Compound & Space group & Case & Theory & Remark & Conduction-band effective mass [m0] & experiment \\
\hline
O$_2$Ti-B & - & (001) biaxial strain, ε = -1.5% & GFN1-xTB (tight binding) & doubtful & 2.27 & unstrained O2Ti (anatase, I41/amd): electron mass = 1 m_e (single crystal) \\
wurtzite AlSb & P6$_3$mc & (11$\bar{2}$0) biaxial strain, ε = +1% & AM05 & - & 0.15 & unstrained AlSb (F-43m): electron mass = 0.3 m_e (optical) \\
tetragonal HfO$_4$Sn & P4/mmm & in the HfTiO$_4$ lattice & GGA-PBEsol & - & 0.45 & - \\
Pb2SnHfO6 & R3m & - & GGA-PBEsol & - & 0.35 & - \\